DFT results

At the HSE06 on r2SCAN geometries level, a Zn atom (bonded to 3 O and 1 H; to 4 O without the defect; 1.79 Å from the defect) at an O vacancy holding one H (charge +1; as H on metal; the missing O was bonded to 1 In, 1 Ga and 1 Zn; nearest metals Zn at 1.8 Å, Ga at 2.2 Å, In at 2.2 Å, Ga at 3.2 Å and Zn at 3.7 Å) in low-density amorphous structure of InGaZnO4 at 4.75 grams per cubic centimetre (remark: such values missed their lab check; a learned potential made the glass) shows an electric quadrupole interaction constant C_Q(⁶⁷Zn) of 26.1 MHz. At the LAK on r2SCAN geometries level, a Zn atom (bonded to 5 O at 1.96 to 2.32 Å) in indium zinc oxide (amorphous, 1 In per 3 Zn) (pristine structure from quench run 4) (remark: such values missed their lab check; a learned potential made the glass) shows an electric quadrupole interaction constant C_Q(⁶⁷Zn) of -23.5 MHz. According to r2SCAN with semicore states, a Zn atom (bonded to 4 O at 1.92 to 1.97 Å) in a-InGaZnO (In:Ga:Zn = 1:1:2) (pristine structure from quench run 5) (remark: such values missed their lab check; a learned potential made the glass) has an electric quadrupole interaction constant C_Q(⁶⁷Zn) of 24.5 MHz. At the r2SCAN with semicore states level, a Zn atom (bonded to 5 O at 1.99 to 2.38 Å) in indium zinc oxide (amorphous, 1 In per 1 Zn) (pristine structure from quench run 3) (remark: such values missed their lab check; a learned potential made the glass) shows an electric quadrupole interaction constant C_Q(⁶⁷Zn) of -14.4 MHz. According to HSE06 on r2SCAN geometries, a Zn atom (bonded to 5 O at 2.00 to 2.26 Å) in amorphous In-Ga-Zn oxide (In:Ga:Zn = 3:1:2) (defect-free, quenched sample 5) (remark: such values missed their lab check; a learned potential made the glass) has an electric quadrupole interaction constant C_Q(⁶⁷Zn) of -8.3 MHz. At the r2SCAN level, a Zn atom (bonded to 4 O at 1.88 to 2.04 Å) in a-InGaZnO (In:Ga:Zn = 1:1:4) (pristine structure from quench run 4) (remark: such values missed their lab check; a learned potential made the glass) shows an electric quadrupole interaction constant C_Q(⁶⁷Zn) of 24.3 MHz and an asymmetry parameter η of the electric field gradient tensor of 0.32. At the LAK on r2SCAN geometries level, a Zn atom (bonded to 5 O; 2.93 Å from the defect) at interstitial H (charge -1; as a hydroxyl; nearest metals Zn at 2.1 Å, In at 2.4 Å, Zn at 2.5 Å, Zn at 2.6 Å and Zn at 2.9 Å) in a-InGaZnO (In:Ga:Zn = 5:1:6) (remark: such values missed their lab check; a learned potential made the glass; the structure isn't a minimum in HSE06; it may ionize in a larger cell; metals trap two of the electrons, and in HSE06 such forms are almost never as stable as charge +1; includes a lasting rearrangement of the glass; the sign means little, as η is near 1) shows an electric quadrupole interaction constant C_Q(⁶⁷Zn) of -17.9 MHz. At the r2SCAN level, a Zn atom (bonded to 4 O; to 5 O without the defect; 2.53 Å from the defect) at an O vacancy holding one H (charge -1; as H on metal; the missing O was bonded to 1 In, 1 Ga and 1 Zn; nearest metals Ga at 1.7 Å, In at 2.1 Å, Zn at 2.5 Å, Ga at 2.9 Å and Ga at 3.1 Å) in a-InGaZnO (In:Ga:Zn = 1:2:1) (remark: such values missed their lab check; a learned potential made the glass; it may ionize in a larger cell; metals trap two of the electrons, and in HSE06 such forms are almost never as stable as charge +1) shows an electric quadrupole interaction constant C_Q(⁶⁷Zn) of -31.8 MHz and an asymmetry parameter η of the electric field gradient tensor of 0.86. According to LAK on r2SCAN geometries, a Zn atom (neighbours O at 1.90, 1.98 and 2.15 Å; H at 1.62 Å; nearest metal Ga at 2.63 Å; 1.62 Å from the defect) at an O vacancy holding one H (charge -1; as H on metal; the missing O was bonded to 2 In, 1 Ga and 1 Zn; nearest metals In at 2.1 Å, Zn at 2.1 Å, Ga at 2.1 Å, In at 2.2 Å and Zn at 3.3 Å) in a-InGaZnO (In:Ga:Zn = 2:1:3) (remark: such values missed their lab check; a learned potential made the glass; metals trap two of the electrons, and in HSE06 such forms are almost never as stable as charge +1; includes a lasting rearrangement of the glass) has an electric quadrupole interaction constant C_Q(⁶⁷Zn) of 27.3 MHz and an asymmetry parameter η of the electric field gradient tensor of 0.49. According to LAK on r2SCAN geometries, a Zn atom (bonded to 4 O; 2.81 Å from the defect) at interstitial H (charge -1; as a hydroxyl; nearest metals Ga at 2.3 Å, Zn at 2.4 Å, Zn at 2.7 Å, Zn at 2.8 Å and In at 3.0 Å) in a-InGaZnO (In:Ga:Zn = 1:3:6) (remark: such values missed their lab check; a learned potential made the glass; metals trap two of the electrons, and in HSE06 such forms are almost never as stable as charge +1) has an electric quadrupole interaction constant C_Q(⁶⁷Zn) of -31.1 MHz. At the r2SCAN level, a Zn atom (bonded to 4 O; 3.17 Å from the defect) at interstitial H (charge -1; as H on metal; nearest metals Ga at 1.7 Å, Zn at 1.8 Å, Zn at 2.7 Å, Ga at 3.0 Å and Ga at 3.1 Å) in a-InGaZnO (In:Ga:Zn = 2:2:1) (remark: such values missed their lab check; a learned potential made the glass; usually not the lowest form at this charge) shows an electric quadrupole interaction constant C_Q(⁶⁷Zn) of -19.2 MHz and an asymmetry parameter η of the electric field gradient tensor of 0.73. According to HSE06 on r2SCAN geometries, a Zn atom (neighbours O at 1.90, 1.96 and 2.03 Å; H at 1.66 Å; nearest metal Zn at 2.71 Å; 1.66 Å from the defect) at interstitial H (charge -1; as H on metal; nearest metals Zn at 1.7 Å, Zn at 1.9 Å, In at 2.5 Å, Zn at 2.6 Å and Zn at 2.7 Å) in indium zinc oxide (amorphous, 1 In per 5 Zn) (remark: such values missed their lab check; a learned potential made the glass; usually not the lowest form at this charge) has an electric quadrupole interaction constant C_Q(⁶⁷Zn) of -26.2 MHz and an asymmetry parameter η of the electric field gradient tensor of 0.79.